TiTaC₂ (P4/mmm) was studied in DFT (PBEsol), where its volume equals 10.5 A^3/atom.

Hg₂SSe (P4̄m2) was studied in DFT-LDA, where its heat of formation equals -0.23 eV/atom.

Ag₂CuO₃ (C2/c) (uniaxially strained by +1.5% along [100]) was studied in MACE-MPA-0 (machine-learned potential), where its volume equals 13.5 A^3/atom.

Within optB88-vdW, W₂Mo₂SeTe₇ (P3m1) is found to have an electron band mass of 0.53 m0.

YLuTaNbO₈ (P2) was studied in mBJ, where its electron band mass equals 3.74 m0.

Ba4CoRe2O12 (R-3m) was studied in PBE+U, where its maximum atom-resolved spin moment equals 2.740 μB.

sodium molybdate (Fd3̄m) (+1% uniaxial deformation along [001], cell otherwise fixed) was studied in DFT (PBEsol), where its static dielectric constant equals 6.6. In experiments on unstrained Na2MoO4 (Fd-3m), the static permittivity is 4.1 (ceramic, microwave, 13.394 GHz).

Within r2SCAN meta-GGA, MnNi (Amm2) (uniaxially strained by +3% along [010]) (remark: doubtful: the average over energy may be far from the value at the Fermi level itself, and can even change the other way) is found to have an average DOS within approximately ±0.4 eV of the Fermi level of 0.788 states/eV per atom.

Within DFT (PBEsol), HfW₂TiSi₈ (Amm2) (at the lattice parameters of HfZr₂TiSi₈) is found to have an average DOS within approximately ±0.4 eV of the Fermi level of 0.514 states/eV per atom.

Within GFN1-xTB (tight binding), MoTiS4 (Cmmm) is found to have a volume of 19.0 A^3/atom.

Within optB86b-vdW, a sheet of TiSnF8 (+2% biaxial strain in its plane) is found to have a CBM depth below vacuum of 6.93 eV.

TaTi₃Si₂Ge₂ (Pmmm) was studied in rSCAN (remark: doubtful: it includes the strain energy of another functional's geometry), where its heat of formation equals -0.41 eV/atom.

Within r2SCAN meta-GGA, Ta₈Nb₂C₅ (C2/m) (remark: doubtful: it includes the strain energy of another functional's geometry) is found to have a heat of formation of -0.71 eV/atom.

sodium yttrium fluoride (R3̄m) (at the lattice parameters of NaScF₄) was studied in DFT-LDA, where its calculated lowest direct band-gap energy E_dir equals 7.106 eV.

Within PET-OMAD-S (machine-learned potential), an atomically thin sheet of molybdenum disulfide (at the lattice parameters of MoSe₂) is found to have a lowest zone-center optical phonon frequency (negative if imaginary) of 253.9 cm⁻¹.

Al4As3Sb (Amm2) was studied in mBJ, where its electron band mass equals 0.18 m0.